Compound & Symmetry & Theory & Result \\
\hline
CsCl-type RuGa & - & r²SCAN & Ru-4d N(E$_F$) per eV per Ru atom 1.57; Ga-4s N(E$_F$) per eV per Ga atom 0.011; Ga-4p N(E$_F$) per eV per Ga atom 0.13 \\
orthorhombic AuGa$_4$Se$_7$ (gold gallium selenide) & No. 31 & r2SCAN+rVV10 & Au-5d N(E$_F$) per eV per Au atom 0.47; Ga-4s N(E$_F$) per eV per Ga atom 0.007; Ga-4p N(E$_F$) per eV per Ga atom 0.026; Se-4p N(E$_F$) per eV per Se atom 0.52 \\
hexagonal Nd$_2$Co$_{12}$P$_7$ (neodymium cobalt phosphide) & No. 174 & r²SCAN & Nd-5d N(E$_F$) per eV per Nd atom 0.36; Co-3d N(E$_F$) per eV per Co atom 0.44; P-3p N(E$_F$) per eV per P atom 0.20 \\
tetragonal Ti-Nb-Zn compound TiNb$_4$Zn & No. 123 & r²SCAN & Ti-3d N(E$_F$) per eV per Ti atom 1.53; Nb-4d N(E$_F$) per eV per Nb atom 1.21; Zn-3d N(E$_F$) per eV per Zn atom 0.026 \\
hexagonal Y-Mg-Sn compound YMgSn & No. 189 & r²SCAN & Y-4d N(E$_F$) per eV per Y atom 0.92; Sn-5s N(E$_F$) per eV per Sn atom 0.013; Sn-5p N(E$_F$) per eV per Sn atom 0.13 \\
NiCoAsO6 & P-31c & r2SCAN+U & Ni-3d N(E$_F$) per eV per Ni atom 0.29; Co-3d N(E$_F$) per eV per Co atom 0.46; As-4s N(E$_F$) per eV per As atom 0.002; As-4p N(E$_F$) per eV per As atom 0.007; O-2p N(E$_F$) per eV per O atom 0.44 \\
monoclinic Ta-Nb-In compound TaNb$_3$In & No. 12 & r²SCAN & Ta-5d N(E$_F$) per eV per Ta atom 0.97; Nb-4d N(E$_F$) per eV per Nb atom 1.08; In-5s N(E$_F$) per eV per In atom 0.040; In-5p N(E$_F$) per eV per In atom 0.27 \\
Sc3Mg2Ga4 & C2/m & r²SCAN & Sc-3d N(E$_F$) per eV per Sc atom 0.95; Ga-4s N(E$_F$) per eV per Ga atom 0.022; Ga-4p N(E$_F$) per eV per Ga atom 0.28 \\
tetragonal Sc-Fe-Pt compound ScFePt$_6$ & No. 123 & r²SCAN & Sc-3d N(E$_F$) per eV per Sc atom 0.20; Fe-3d N(E$_F$) per eV per Fe atom 0.35; Pt-5d N(E$_F$) per eV per Pt atom 0.65 \\
tetragonal CaY$_3$Si$_8$ (calcium yttrium silicide) & No. 115 & r²SCAN & Ca-3d N(E$_F$) per eV per Ca atom 0.26; Y-4d N(E$_F$) per eV per Y atom 0.46; Si-3p N(E$_F$) per eV per Si atom 0.19 \\
HfIrAl2 & Cmcm & r²SCAN & Hf-5d N(E$_F$) per eV per Hf atom 0.69; Ir-5d N(E$_F$) per eV per Ir atom 0.32; Al-3p N(E$_F$) per eV per Al atom 0.21 \\
SrMgTiPt2 & I-4m2 & r²SCAN & Sr-4d N(E$_F$) per eV per Sr atom 0.48; Ti-3d N(E$_F$) per eV per Ti atom 1.85; Pt-5d N(E$_F$) per eV per Pt atom 0.18 \\